Relaxed structures from a DFT study of Si on C's site next to interstitial H in SiC (P63mc)

They can include metastable forms and reference structures, such as a clean host or a free molecule. Learned potentials proposed many of the starting structures, and made any amorphous part.

A periodic cell (C79HSi81, charge -1), relaxed in HSE06:
161
Lattice="-6.1558 10.6622 0 7.6948 -2.6655 -10.0772 -12.3116 -5.3311 0" pbc="T T T"
Si -4.616 -7.985 -10.06
Si -0.006 -5.327 -10.068
Si 1.537 -2.664 -10.071
Si 4.622 -2.662 -10.072
Si -6.162 -0.014 -10.067
Si -3.071 -0.007 -10.067
Si -0.001 -0.002 -10.074
Si -7.699 2.664 -10.07
Si -4.62 2.658 -10.069
Si -1.539 2.667 -10.075
Si -3.075 5.331 -10.072
Si 0.011 5.337 -10.067
Si -1.548 -2.665 -10.045
C -6.199 -5.374 -8.291
C -7.744 -2.64 -8.276
C -4.598 -2.608 -8.289
C -3.024 -5.367 -8.228
C -1.568 -2.677 -8.166
C 1.535 -2.665 -8.185
C 4.611 -2.671 -8.189
C -9.242 0.008 -8.193
C -6.163 -0.005 -8.178
C -3.068 0.007 -8.183
C -0.004 -0.001 -8.187
C 3.071 0.003 -8.188
C -10.779 2.704 -8.178
C -7.693 2.655 -8.184
C -4.62 2.661 -8.183
C -1.539 2.671 -8.189
C 1.529 2.67 -8.196
C -6.146 5.331 -8.182
C -3.077 5.327 -8.186
C 0.003 5.338 -8.184
Si -6.151 -3.557 -7.823
Si -0.017 -3.549 -7.557
Si -7.709 -0.895 -7.568
Si -4.61 -0.886 -7.57
Si -1.542 -0.906 -7.553
Si 1.537 -0.887 -7.56
Si 4.614 -0.894 -7.573
Si -9.253 1.794 -7.561
Si -6.162 1.768 -7.555
Si -3.075 1.78 -7.558
Si -0.005 1.778 -7.562
Si 3.074 1.787 -7.572
Si -7.685 4.434 -7.566
Si -4.617 4.44 -7.558
Si -1.535 4.448 -7.56
Si 1.537 4.446 -7.561
Si -3.081 7.103 -7.561
Si 0.013 7.126 -7.56
Si -4.616 -6.092 -7.523
Si -3.185 -3.622 -7.521
H -4.617 -4.438 -6.897
C -7.73 -6.292 -5.668
C -9.306 -3.552 -5.668
Si -6.142 -3.561 -5.673
C -10.779 -0.888 -5.665
C -1.524 -0.879 -5.656
C 1.543 -0.888 -5.667
C -7.729 -0.843 -5.665
C -4.57 -0.823 -5.666
C -12.311 1.766 -5.661
C -9.23 1.77 -5.663
C -6.159 1.772 -5.662
C -3.072 1.803 -5.665
C -0.024 1.781 -5.667
C -7.691 4.438 -5.666
C -4.622 4.432 -5.665
C -1.539 4.446 -5.666
C -6.12 7.107 -5.66
C -3.083 7.081 -5.667
C -2.971 -3.542 -5.626
C -10.736 4.356 -5.628
Si -1.476 -2.657 -5.026
Si -9.247 0.02 -5.043
Si -6.154 -0.006 -5.042
Si -3.05 0.039 -5.042
Si 0.008 0.005 -5.045
Si 3.082 -0.002 -5.044
Si -10.756 2.624 -5.029
Si -7.697 2.663 -5.042
Si -4.625 2.661 -5.045
Si -1.545 2.677 -5.045
Si 1.498 2.667 -5.042
Si -9.231 5.33 -5.029
Si -6.157 5.328 -5.047
Si -3.087 5.317 -5.048
Si -0.003 5.329 -5.044
Si -4.6 7.996 -5.045
Si -1.555 7.953 -5.044
Si -6.153 -5.582 -4.94
Si -7.893 -2.558 -4.935
Si -4.392 -2.545 -4.941
C -9.23 -5.331 -3.152
C -12.312 -0.001 -3.155
C -9.236 -0.001 -3.152
C -3.072 0.004 -3.151
C 0.009 0.002 -3.159
C -13.851 2.657 -3.151
C -4.625 2.661 -3.158
C -1.543 2.667 -3.159
C -6.161 5.329 -3.158
C -3.086 5.328 -3.164
C -4.609 8.003 -3.157
C -10.779 -2.663 -3.15
C -7.735 -2.645 -3.069
C -4.577 -2.643 -3.074
C -6.156 -0.004 -3.149
C -10.772 2.654 -3.138
C -7.697 2.662 -3.15
C -12.315 5.285 -3.073
C -9.23 5.33 -3.138
C -7.674 8.006 -3.133
Si -10.771 -4.442 -2.52
Si -7.7 -4.446 -2.502
Si -12.316 -1.778 -2.525
Si -9.258 -1.761 -2.475
Si -6.156 -1.773 -2.503
Si -3.048 -1.762 -2.476
Si -13.858 0.883 -2.532
Si -10.765 0.887 -2.52
Si -7.698 0.885 -2.515
Si -4.616 0.887 -2.52
Si -1.532 0.885 -2.532
Si -12.312 3.52 -2.474
Si -15.384 3.552 -2.519
Si -9.235 3.55 -2.514
Si -6.16 3.553 -2.523
Si -3.088 3.551 -2.536
Si -10.768 6.215 -2.506
Si -7.692 6.225 -2.516
Si -4.627 6.225 -2.539
Si -6.142 8.894 -2.511
C -1.538 0.871 -0.655
C -3.09 3.555 -0.654
C -4.64 6.233 -0.659
C -10.771 -4.446 -0.633
C -12.312 -1.78 -0.639
C -9.244 -1.765 -0.602
C -6.155 -1.776 -0.612
C -13.86 0.887 -0.65
C -10.755 0.896 -0.645
C -7.698 0.885 -0.619
C -4.617 0.887 -0.624
C -12.313 3.534 -0.592
C -15.387 3.552 -0.623
C -9.233 3.556 -0.62
C -6.16 3.555 -0.627
C -13.853 6.218 -0.61
C -10.775 6.217 -0.613
C -7.699 6.226 -0.622
C -9.221 8.891 -0.597
C -6.15 8.896 -0.619
Si -12.294 0.017 -0.051
Si -1.549 2.641 -0.055
Si -3.108 5.344 -0.053
Si -10.768 -2.672 0
Si -4.618 2.668 -0.004
Si -6.161 5.336 -0.007
Si -4.621 8.001 -0.003

A periodic cell (C79HSi81, net moment 1 μB), relaxed in HSE06:
161
Lattice="-6.1558 10.6622 0 7.6948 -2.6655 -10.0772 -12.3116 -5.3311 0" pbc="T T T"
Si 0 -5.328 -10.076
Si 3.081 0.008 -10.075
Si -4.615 2.666 -10.076
C -6.157 -5.334 -8.194
C -3.08 -5.305 -8.218
C -7.671 -2.697 -8.186
C -4.612 -2.667 -8.188
C -1.536 -2.667 -8.19
C 1.537 -2.658 -8.193
C 4.601 -2.664 -8.192
C -6.067 -0.004 -8.187
C -3.046 -0.003 -8.191
C 0.002 -0.015 -8.194
C 3.08 0.01 -8.187
Si -9.236 0.096 -8.18
C 1.513 2.63 -8.189
C -10.86 2.684 -8.239
C -7.607 2.69 -8.233
C -4.604 2.666 -8.187
C -1.545 2.661 -8.191
C -6.156 5.347 -8.191
C -3.112 5.333 -8.194
C -0.091 5.325 -8.195
Si -4.615 -6.213 -7.559
Si -6.141 -3.581 -7.558
Si -3.075 -3.554 -7.57
Si 0.003 -3.55 -7.564
Si -4.562 -0.893 -7.558
Si -1.526 -0.897 -7.562
Si 1.545 -0.885 -7.565
Si 4.618 -0.886 -7.563
Si -0.017 1.748 -7.563
Si -6.129 1.769 -7.554
Si -3.073 1.772 -7.559
Si -4.634 4.445 -7.561
Si -1.596 4.439 -7.563
Si -7.696 4.46 -7.56
Si -3.09 7.109 -7.566
Si -0.028 7.098 -7.562
Si -7.485 -0.975 -7.459
Si 3.078 1.785 -7.549
Si 1.326 4.352 -7.463
Si -9.233 2.251 -7.395
H -9.238 3.641 -6.828
C -7.698 -6.221 -5.668
C -6.153 -3.563 -5.661
C -3.081 -3.56 -5.675
C -9.234 -3.544 -5.658
C -4.604 -0.894 -5.661
C -1.537 -0.894 -5.67
C 1.54 -0.886 -5.672
C -12.312 1.765 -5.665
C -6.152 1.769 -5.655
C -3.078 1.772 -5.665
C -0.007 1.771 -5.67
C -7.678 4.449 -5.653
C -4.619 4.44 -5.665
C -1.55 4.438 -5.668
C -6.154 7.11 -5.67
C -3.08 7.106 -5.672
C -10.817 -0.918 -5.596
C -7.65 -0.916 -5.594
C -9.233 1.765 -5.577
C -10.794 4.445 -5.65
Si -1.546 -2.673 -5.057
Si -0.002 -0.001 -5.054
Si 3.077 0.005 -5.053
Si -4.617 7.998 -5.054
Si -1.537 7.992 -5.055
Si -6.166 -5.334 -5.03
Si -7.683 -2.685 -5.012
Si -4.614 -2.672 -5.042
Si -9.234 -0.029 -5.035
Si -6.13 -0.002 -5.008
Si -3.072 -0.003 -5.04
Si 1.526 2.644 -5.013
Si -10.791 2.665 -5.005
Si -7.675 2.668 -5.004
Si -4.614 2.665 -5.039
Si -1.544 2.663 -5.044
Si -9.236 5.33 -5.038
Si -6.15 5.335 -5.041
Si -3.082 5.329 -5.049
Si -0.024 5.328 -5.012
C -9.231 -5.32 -3.171
C -4.62 -2.669 -3.153
C -3.078 0 -3.154
C -0.004 0.009 -3.174
C -13.839 2.66 -3.173
C -1.541 2.668 -3.157
C -6.16 5.329 -3.158
C -3.073 5.33 -3.165
C -7.711 7.989 -3.177
C -4.618 7.999 -3.164
C -10.776 -2.676 -3.134
C -7.693 -2.674 -3.135
C -12.321 0.002 -3.134
C -9.234 -0.011 -3.144
C -6.145 0.003 -3.131
C -10.778 2.663 -3.129
C -7.686 2.665 -3.128
C -4.614 2.668 -3.149
C -12.315 5.329 -3.144
C -9.236 5.328 -3.15
Si -15.364 3.567 -2.574
Si -4.617 6.203 -2.556
Si -6.185 8.895 -2.577
Si -10.774 -4.451 -2.522
Si -7.692 -4.444 -2.515
Si -12.316 -1.78 -2.516
Si -9.233 -1.785 -2.512
Si -6.154 -1.778 -2.514
Si -3.084 -1.778 -2.526
Si -13.855 0.892 -2.519
Si -10.773 0.882 -2.512
Si -7.694 0.883 -2.513
Si -4.611 0.893 -2.511
Si -1.543 0.892 -2.53
Si -12.314 3.554 -2.513
Si -9.233 3.553 -2.514
Si -6.149 3.556 -2.512
Si -3.076 3.557 -2.522
Si -10.775 6.218 -2.519
Si -7.697 6.219 -2.528
C -15.345 3.574 -0.705
C -4.617 6.198 -0.672
C -6.204 8.904 -0.709
C -10.774 -4.45 -0.628
C -12.316 -1.777 -0.628
C -9.232 -1.779 -0.626
C -6.158 -1.773 -0.625
C -13.851 0.892 -0.624
C -10.771 0.885 -0.62
C -7.696 0.887 -0.623
C -4.616 0.896 -0.62
C -1.549 0.896 -0.641
C -12.306 3.554 -0.621
C -9.23 3.555 -0.624
C -6.153 3.559 -0.62
C -3.077 3.562 -0.627
C -13.843 6.225 -0.629
C -10.773 6.22 -0.625
C -7.698 6.22 -0.631
C -9.244 8.887 -0.631
Si -4.619 8.028 -0.274
Si -10.775 -2.662 -0.012
Si -15.386 0.007 -0.003
Si -12.312 -0.002 0
Si -9.233 -0.004 0.001
Si -6.155 0.003 -0.002
Si -3.081 0.003 -0.004
Si -0.016 -0.001 -0.032
Si -13.842 2.664 -0.005
Si -10.766 2.664 -0.001
Si -7.692 2.664 -0.003
Si -1.541 2.667 -0.002
Si -15.376 5.33 -0.026
Si -9.236 5.33 -0.002
Si -6.16 5.338 -0.005
Si -10.781 7.998 -0.003
Si -7.708 7.995 -0.013
